DFT results

Q: What does r2SCAN meta-GGA give for Si-site Co at the symmetric tilt grain boundary with (114) boundary plane and [1-10] tilt axis in C11b WSi2 (most stable site, one solute atom per 0.82 nm²) (remark: may not be fully relaxed)?
A: The d_min(Co-Si) at the Co solute is 2.18 angstrom, the d_min(Co-W) at the Co solute is 2.56 angstrom, the Bader charge on the Co solute atom is -0.74 e, the Hirshfeld magnetic moment of the Co solute is 0.00 μ_B and the Voronoi cell volume of the Co solute is 12.1 Å3.

Task: estimate the r2SCAN meta-GGA result for Co substituting for Si at the coherent interface of C54 TiSi2(001) with O-terminated α-quartz SiO2(0001) (most stable site, one solute atom per 0.59 nm², matched at 1:1 surface cells, rotated by 0.1°, SiO2 strained by -2.9% and -3.4%, with a the shortest axis and c the longest) (remark: an idealized interface, with no sites tried inside the SiO2).
Answer: d_min(Co-Si) at the Co solute 2.15 angstrom, d_min(Co-Ti) at the Co solute 2.47 angstrom, Bader charge on the Co solute atom -0.73 e, Hirshfeld magnetic moment of the Co solute 0.00 μ_B and Voronoi cell volume of the Co solute 13.5 Å3